Simulation summary

compound; system; theory; remark; result
hydroxylated β-Ga2O3(010) (5.8 nm⁻² terminal OH, 5.8 nm⁻² bridging OH); etch step *Ga + *OH + HCl(g) + H2O(g) → *Ga-Cl + H2O(g) + H2O(g) (HCl turning OH into H2O, with H2O as the proton's relay), 1.37 nm² slab model; r2SCAN+rVV10; "not checked against measurements; a better way to the gas may need less; no saddle was found; the barrier from the intact adsorbed state is unknown"; overall energy barrier (largest increase from any state to a subsequent one, including desorption) 2.09 eV
α-cristobalite SiO2(101) slab with 4.9 single Si–OH groups per square nanometer of surface; "reaction O-Y(C5H5)2* + H2O → O-Y(C5H5)(OH)* + CpH (co-reactant's ligand exchange; following O-H* + YCp3 → O-Y(C5H5)2* + CpH; the grafted Y is bonded to one O and one OH of the surface), lateral cell size 1.63 nm²"; r2SCAN+rVV10; "this method missed its lab check on barriers; the path ends above the lowest product, and the step's own rise may be far lower"; overall energy barrier including desorption (largest rise from any state to a subsequent one) 1.87 eV
outward H diffusion at CoSi2(110) (Co/Si termination); 8 H* per cell, areal density 9.9 nm⁻², weakest-binding H emerging from its minimum-energy site ≤ 2.15 Å deep to its minimum-energy surface site, other H* staying adsorbed; rev-vdW-DF2; "not checked against measurements; the saddle leads to a state with another adatom moved"; overall activation barrier Ea (not ZPE-corrected) 0.08 eV
F diffusing outward at the Mo(100) surface; 1.3 F nm⁻², initial state: lowest-energy site 2.15–4.3 Å deep, final state: lowest-energy site ≤ 2.15 Å deep; rev-vdW-DF2; not checked against measurements; "overall activation barrier Ea (not ZPE-corrected) 0.30 eV; zero-point energy correction to the barrier -0.02 eV; pre-exponential factor at 300 °C 7.1e+12 s⁻¹"
inward diffusion of F at the Nb(110) surface; 1.6 F atoms/nm², from its most stable site on the surface to that up to 2.15 Å deep; r2SCAN+rVV10 on rescaled rev-vdW-DF2 geometries; not checked against measurements; overall activation barrier Ea (not ZPE-corrected) 3.84 eV
clean GaP(110); "etch step *Ga + *PH2 + HBr(g) → *Ga-Br + PH3(g) (HBr turning PH2 into PH3; once the site has reacted with 2 HBr), A = 1.25 nm² per surface cell"; ωB97M-V//r2SCAN+rVV10; "not checked against measurements; a better way to the gas may need less; a higher saddle may lie on the way; the saddle covers only a later part of the step"; overall barrier including desorption (largest rise from any state to a later one) 1.01 eV
fluorinated wurtzite ZnO(10-10) with 11.9 F/nm²; ligand transfer F* + SiI(CH3)3 → I* + SiF(CH3)3, which hands I to a top Zn atom (originally bonded to 4 F and 1 O), A = 1.34 nm² per surface cell; ωB97M-V//r2SCAN+rVV10; "r2SCAN+rVV10 missed its lab check on barriers; a higher saddle may lie on the way; a more strongly bound state lies off this path; the surface is metastable, as it has a lower form"; overall barrier including desorption (largest rise from any state to a later one) 0.59 eV
β-Si3N4(0001) with mixed NH2 (6.0 per nm²) and NH (6.0 per nm²) termination; reaction N-H* + RuCp2 → N-Ru(C5H5)* + CpH (first ligand exchange), lateral cell area of 1.50 nm²; RPBE//r2SCAN+rVV10; "r2SCAN+rVV10 missed its lab check on barriers; the path ends above the lowest product, and the step's own rise may be far lower"; overall energy barrier including desorption (largest rise from any state to a later one) 3.53 eV
P diffusion into the Si-terminated ZrSi2(021) surface; axes c < a < b, 1.6 P atoms/nm², from the most stable surface site to the most stable site within 2.58 Å below the surface; r2SCAN+rVV10 on rescaled rev-vdW-DF2 geometries; "not checked against measurements; the saddle leads to a state with a displaced host atom"; overall activation barrier Ea (not ZPE-corrected) 4.26 eV
α-Al2O3(0001) slab with a fluorinated surface holding 10.2 F per nm²; ligand transfer F* + HCl → Cl* + HF, which hands Cl to a top Al atom (originally bonded to 2 O and 2 F), A = 1.37 nm² per surface cell; RPBE//r2SCAN+rVV10; "r2SCAN+rVV10 missed its lab check on barriers; a more strongly bound state lies off this path; no saddle was found; the starting site has a lower form"; overall barrier including desorption (largest rise from any state to a later one) 0.46 eV
β-ZrF4 (100) surface; ligand transfer F* + Al(CH3)3 → CH3* + AlF(CH3)2, which hands CH3 to a top Zr atom (originally bonded to 6 F), A = 1.54 nm² per surface cell; RPBE//r2SCAN+rVV10; "r2SCAN+rVV10 missed its lab check on barriers; a higher saddle may lie on the way; a lower path may exist; a more strongly bound state lies off this path"; overall barrier including desorption (largest rise from any state to a later one) 0.67 eV
O penetration into stepped Ir(211); 5.5 at./nm² of adsorbed O (4 per simulation cell), weakest-bound atom migrating from the shallower (≤ 2.15 Å) to the deeper (2.15–4.3 Å) subsurface region, most stable site in each, others as surface spectators; r2SCAN+rVV10 on rescaled rev-vdW-DF2 geometries; not checked against measurements; overall activation barrier Ea (not ZPE-corrected) 3.45 eV